Simulation summary

- orthorhombic Na<sub>2</sub>FeO<sub>3</sub> (Cmc2<sub>1</sub>, no. 36), +1% biaxial strain parallel to (001): PBEsol lattice constant a 10.32 Å, lattice constant b 6.548 Å, lattice constant c 5.005 Å, density 2.941 g/cm³, mean distance to the nearest neighbour 1.938 Å, shortest distance from Na to its first shell of neighbours 2.321 Å